Calculations on a Ge atom occupying an In lattice site (Ge_In) in InGaAlP3 [P3m1] (substituted fraction x = 1/4) with DFT-PBEsol (remark: doubtful) yield a total spin magnetic moment of the cell of 0.000 μ_B and a maximum atom-resolved spin moment of 0.000 μ_B. Calculations on a Cu atom occupying a Mg lattice site (Cu_Mg) in MgZnO2 [P-4m2] (doped at 1 in 8, biaxially strained by +2% in the (001) plane) with DFT-PBE yield a total spin magnetic moment of the cell of 1 μ_B and a maximum atom-resolved spin moment of 0.578 μ_B. Calculations on a neutral H vacancy (site 1 of 2) in H2Mg2SiO5 [Cm] (40-atom cell) with hybrid DFT (HSE06) yield a total spin magnetic moment of the cell of 1 μ_B. With DFT-PBE, we obtain for a neutral H interstitial in CaWO4 [I41/a] (24-atom cell) a total spin magnetic moment of the cell of 1 μ_B and a maximum atom-resolved spin moment of 0.666 μ_B. With PW91, we obtain for a neutral missing S atom (v_S) in calcium sulfate [F-43m] (supercell of 24 atoms) a total spin magnetic moment of the cell of 6 μ_B and a maximum atom-resolved spin moment of 1.210 μ_B. With DFT (r2SCAN), we obtain for an O atom occupying a N lattice site (O_N) (site 5 of 8) in SiGe5N8 [Pm] (substituted fraction x = 1/16) (remark: doubtful) a total spin magnetic moment of the cell of 0.111 μ_B and a maximum atom-resolved spin moment of 0.012 μ_B. With DFT-PBEsol, we obtain for Ge substituting for Sb in K5CuSb2 [R-3m] (under +1.2% of biaxial strain in the (0001) plane (on the ordered crystal's own axes), 1 in 8) a total spin magnetic moment of the cell of 1 μ_B and a maximum atom-resolved spin moment of 0.111 μ_B. Calculations on neutral interstitial H (H_i) in Si3CO8 [C2] (supercell of 24 atoms) with DFT-PBEsol yield a total spin magnetic moment of the cell of 1 μ_B and a maximum atom-resolved spin moment of 0.248 μ_B. With PW91, we obtain for a neutral missing Sn atom (v_Sn) in SnSi2O6 [C2] (supercell of 36 atoms) a total spin magnetic moment of the cell of 4 μ_B and a maximum atom-resolved spin moment of 0.483 μ_B. Calculations on Bi substituting for Ge (site 2 of 2) in SnGeSiN4 [Pm] (1 in 4) with DFT-PBE (remark: doubtful: the moment doesn't fit the electron count, so bands are partly filled on this k-mesh) yield a total spin magnetic moment of the cell of 0.542 μ_B and a maximum atom-resolved spin moment of 0.110 μ_B. With DFT-PBEsol, we obtain for a neutral missing B atom (v_B) in BNbO4 [I41/amd] (supercell of 36 atoms) (remark: doubtful: the moment doesn't fit the electron count, so bands are partly filled on this k-mesh) a total spin magnetic moment of the cell of 2.778 μ_B and a maximum atom-resolved spin moment of 0.461 μ_B. With DFT-PBEsol, we obtain for a neutral Si vacancy (site 1 of 2) in YSi2TaO8 [I-4m2] (36-atom cell) a total spin magnetic moment of the cell of 4 μ_B and a maximum atom-resolved spin moment of 0.602 μ_B. Calculations on a Nb atom occupying a Hf lattice site (Nb_Hf) in HfTiZr2O8 [I-42m] (substituted fraction x = 1/5) with DFT-PBEsol yield a total spin magnetic moment of the cell of 1 μ_B and a maximum atom-resolved spin moment of 0.448 μ_B. Calculations on a neutral missing Cd atom (v_Cd) (4-fold site) in Cd2AsI [R3m] (supercell of 28 atoms) with LAK (remark: doubtful: the moment doesn't fit the electron count, so bands are partly filled on this k-mesh) yield a total spin magnetic moment of the cell of 1 μ_B and a maximum atom-resolved spin moment of 0.400 μ_B. Calculations on a neutral missing Li atom (v_Li) in Li2PtH4 [I4/mmm] (supercell of 28 atoms) with DFT-PBEsol (remark: doubtful) yield a total spin magnetic moment of the cell of 0.000 μ_B and a maximum atom-resolved spin moment of 0.000 μ_B. Calculations on a Ni atom occupying a Fe lattice site (Ni_Fe) in zinc ferrite [I41/amd] (substituted fraction x = 1/8) with PBEsol+U (remark: doubtful: the moment doesn't fit the electron count, so bands are partly filled on this k-mesh) yield a total spin magnetic moment of the cell of 3.729 μ_B and a maximum atom-resolved spin moment of 4.199 μ_B.